Simulation summary

Calculations on solid Al2(dmae)2(Me)4 (molecular crystal, space group Pccn, 4 formula units per primitive cell, hypothetical packing copied from the In analogue) with rev-vdW-DF2 (remark: this method missed its lab check on differences between like compounds; melting and decomposition are ignored; this method overstates metal-organics' vapor pressures, on average over tenfold; this functional's sublimation energies depend on the pseudopotentials) yield a base-10 logarithm of the vapor pressure in Pa at 25 °C of -3.5, a base-10 logarithm of the vapor pressure in Pa at 75 °C of -0.5, a base-10 logarithm of the vapor pressure in Pa at 125 °C of 1.8, a base-10 logarithm of the vapor pressure in Pa at 175 °C of 3.5 and a T_sub at a vapor pressure of 1 Torr of 408 K.
Calculations on an O atom (bonded to 2 In, 1 Ga and 1 Zn; 2.99 Å from the defect) at an O vacancy (charge +2; the missing O was bonded to 1 In, 1 Ga and 2 Zn; nearest metals Zn at 2.4 Å, Zn at 2.4 Å, Ga at 2.6 Å, Zn at 3.3 Å and Ga at 3.4 Å) in non-crystalline In–Ga–Zn oxide with [In]:[Ga]:[Zn] = 1:1:2 with LAK on r2SCAN geometries (remark: such values missed their lab check; a learned potential made the glass; includes a lasting rearrangement of the glass) yield a nuclear quadrupole coupling constant C_Q of ¹⁷O of -3.46 MHz.
With r2SCAN+rVV10, we obtain for ClF3 adsorbed on an isolated graphene sheet (associative (non-dissociative) adsorption at 0.77 nm⁻²) a surface deformation energy of 0.00 eV, an E_def(adsorbate) of 0.04 eV, an interaction energy between the distorted adsorbate and distorted surface of -0.43 eV, an E_c^nl contribution to E_ads of -0.17 eV, a ZPE change on adsorption of 0.00 eV and a highest harmonic vibrational frequency of the adsorbate of 645 cm⁻¹.
Calculations on one H2O molecule in amorphous Al2SiO5 (at one cell's bottleneck, in a ring of 3 Al, 4 Si and 7 O atoms, centred 1.45 Å from the nearest atom of the undisturbed glass, closest contact H to O 1.71 Å, at the transition state) with r2SCAN+rVV10 (remark: a learned potential made the glass; for the intact gas, which may also react with the glass) yield a rigid-host harmonic frequency ω of guest mode 7 (in descending order of frequency) of 470 cm⁻¹ and a rigid-host harmonic frequency ω of guest mode 8 (in descending order of frequency) of 340 cm⁻¹.
With PBEsol ΔSCF on r2SCAN geometries, we obtain for a W atom (bonded to 1 N at 1.97 Å, 1 O at 2.09 Å and 8 W at 2.75 to 3.29 Å; bonded to the added N; in the electrode's outer plane) at interstitial N (1.7 Å into the monoclinic HfO2(010) from the electrode's outer plane) in a stack of W(110)/m-HfO2(010)/W(110) (+5.6 O/nm²) (remark: atoms' shifts narrowly missed their lab check; one small model of the interface; atoms move off their sites) a W 4f binding energy shift with respect to the same atom without the defect of 0.37 eV, a W 4f binding-energy shift excluding final-state screening, vs. the same atom with no defect of 0.32 eV and a W 4f ΔBE, final-state part (with defect minus without, same atom) of 0.05 eV.
Calculations on the gas-phase DEA pathway from NiI(NH2) to the fragment anion NH2⁻ and its neutral counterpart NiI with B2GP-PLYP-D3(BJ)//ωB97X-D3(BJ) (remark: not checked against measurements) yield a 0 K thermochemical threshold energy of 1.68 eV.
Calculations on an O atom (bonded to 1 Zn at 1.94 Å and 2 Hf at 2.03 to 2.15 Å; 0.1 Å into the amorphous HfO2 from the interface) in a stack of amorphous HfO2 on amorphous In3GaZn2O8 with r2SCAN ΔSCF on HSE06 geometries (remark: atoms' shifts narrowly missed their lab check; one small model of the interface; includes this model's interface dipole) yield an O 1s BE shift (reference: mean peak position inside the amorphous In3GaZn2O8 film) of -0.15 eV.
Calculations on the aqueous conversion of [Pb(C2O4)(H2O)2] (distorted seesaw, singlet, ligand bound by 2 carboxyl O) to [Pb(C2O4)(H2O)3] (square pyramidal, singlet, ligand bound by 2 carboxyl O) (balanced by liquid water; ligand, in any protonation state: oxalate) with LC-ωPBE-D3(BJ)/SMD//B3LYP-D4 with no outer waters (remark: not checked against measurements) yield a standard-state Gibbs free energy change (25 °C) of 7.3 kJ/mol.
With ωB97M-V//ωB97X-D3(BJ), we obtain for the homogeneous gas reaction in which MoOCl3 and Si2H6 swap ligands to yield MoH(O)Cl2 and SiH3SiH2Cl (remark: not checked against measurements) an activation enthalpy ΔH‡ at 298 K for the doublet pathway from isolated reactants of 51.0 kJ/mol.
With r2SCAN + SOC + Boltzmann transport with a constant mean free path, we obtain for YNiSi [Pnma] (r2SCAN structure, axes b < a < c) (remark: the same calculation in r2SCAN missed its lab check; so anisotropic that a polycrystal's value can lie far from the mean) a weak-field ordinary Hall coefficient at 295 K with the magnetic field along the a axis of 4.78 ×10⁻¹⁰ m³/C, an ordinary Hall coefficient R_0 at 295 K in a weak field parallel to b (negative for electron-like carriers) of -1.49 ×10⁻¹⁰ m³/C, a low-field ordinary Hall coefficient R_H at 295 K for B ∥ c of 3.06 ×10⁻¹⁰ m³/C and a direction-averaged ordinary low-field Hall coefficient R_H at 295 K (negative for electrons) of 2.12 ×10⁻¹⁰ m³/C.
Calculations on the reaction of H3PO4 with Ti(OH)3(OHf(OH)3) in aqueous solution to form P(O)(OH)2(OHf(OH)3) and Ti(OH)4 (undissociated species, c = 1 mol/L, pure H2O as implicit solvent only) with PBE0-D3(BJ)/SMD//B3LYP-D4 (remark: checked against only a few measurements) yield a ΔG_rxn at 25 °C of -11.1 kJ/mol.
With r2SCAN+rVV10, we obtain for the ligand transfer F* + BCl3 → Cl* + BFCl2, which hands Cl to a top Al atom (originally bonded to 3 O and 3 F) on fluorinated α-phase Al2O3(0001) with 15.3 F per square nanometre (1.37 nm² slab cell) a Bader atomic charge of the reacting fluorine atom in the transition-state structure of -0.89 e, a Bader atomic charge of the reacting boron atom in the transition-state structure of 2.16 e and a Bader atomic charge of the reacting chlorine atom in the transition-state structure of -0.69 e.
With DFT (r2SCAN), we obtain for Co diffusing by the vacancy mechanism in columbium carbide [Fm-3m] (on the Nb sublattice, in a pair with one Nb vacancy) a net atomic charge of Co from Bader analysis, lowest-energy state of 0.81 e, a Co magnetic moment in the lowest-energy configuration of 1.77 μB, a defect-induced volume change upon relaxation, lowest-energy state of -5.3 Å^3 and a shortest Co-C distance in the lowest-energy state of 2.11 angstrom.
Calculations on the bound O–vacancy pair, with the vacancy on the Si site, in titanium disilicide [Cmcm] (energetically most favorable Si site, O adjacent to 1 Si and 2 Ti, including the cost of creating the vacancy, relative to gas-phase O2 and elemental Si) with RPBE on rescaled r2SCAN geometries (remark: not checked against measurements) yield an energy of solution ΔE_sol (ZPE not included) of -0.74 eV and a ZPE-corrected solution energy (ZPE from r2SCAN) of -0.71 eV.
Calculations on a free-standing wurtzite (P6_3mc) AlN(11-20) slab with 10 cation layers (with 3 adsorbed HF per face in a 27 Å² surface unit cell) with r2SCAN+rVV10 (remark: not checked against measurements; sensitive to the arrangement of H; the k-mesh can miss a band edge) yield an E_vac − E_CBM(bulk) averaged over both faces of 2.21 eV.
Calculations on the (110) antiphase boundary in aluminium antimonide [F-43m] (after in-plane rigid-body translation from the ideal structure, 3% tensile strain normal to the plane, including work against the constant stress) with DFT (r2SCAN) (remark: not checked against measurements) yield a fault energy per unit area of 425 mJ/m².
With r2SCAN-D4/SMD//B3LYP-D4, we obtain for the aqueous cleavage of the Si-O bond of SiH2(SiH3)-OH (a cluster model of silicon) by HF with H3O⁺ (3 additional explicit water molecules, 1 M preassociated etchant, associative pathway) (remark: this method missed its lab check; the change with temperature is unreliable) a log₁₀(k_TST/s⁻¹) per bond (80 °C, [preassociated etchant] = 1 M) of 4.8.
With DFT (PBEsol), we obtain for an Ar interstitial in beta-trisilicon tetranitride (in the lowest-energy configuration along its migration path) (remark: not checked against measurements) a relaxation volume ΔV_rel of the 0 charge state of 4.8 Å^3.
With r2SCAN-D4//ωB97X-D3(BJ), we obtain for gas-phase negative ion formation via e⁻ + AsHI → AsI⁻ + H (remark: not checked against measurements) a 0 K thermochemical threshold energy of 1.30 eV.
Calculations on Mo((CH3)3CN)2(N(CH3)2)2 adsorbed on Mo(111) with detailed balance with unit sticking on optB88-vdW//rev-vdW-DF2 (remark: the same calculation in rev-vdW-DF2 missed its lab check on binding energies; some starts fell apart, so it may be short-lived) yield a desorption rate constant at 200 °C, log10(k/s⁻¹) of -25.9, a desorption rate constant at 300 °C, log10(k/s⁻¹) of -17.2 and a desorption rate constant at 400 °C, log10(k/s⁻¹) of -11.1.
With B2GP-PLYP-D3(BJ)//ωB97X-D3(BJ), we obtain for the gas-phase ion-pair formation e⁻ + Pt(MeCp) → Pt⁻ + MeCp⁺ + e⁻ (remark: not checked against measurements; a ground state's spin is unsure) a 0 K thermochemical threshold energy of 8.69 eV.
With RPBE, we obtain for CdAgSb [F-43m] (remark: without dispersion, so weakly bound layers or chains may lie too far apart) a lattice parameter along the a axis of 6.773 angstrom.
Calculations on the wet-etch step in which HF in water breaks the Si-O bond of the SiO2 cluster model Si(OH)3-OSiH3 (extra explicit waters: 6, etchant: 1 M, mechanism: associative) with PBE0-D3(BJ)/SMD//B3LYP-D4 (remark: this method missed its lab check; in ωB97M-V/SMD it lies below a neighboring minimum, so is no barrier from that side) yield a Gibbs free energy of TS3 (Si-O bond cleavage) relative to the separated reactants at 25 °C of 46.9 kJ/mol.
Calculations on a single Cu adatom on Rh(111) under 1.5% of biaxial compression with RPBE (remark: not checked against measurements) yield an activation energy for adatom hopping along the easiest direction of 0.097 eV.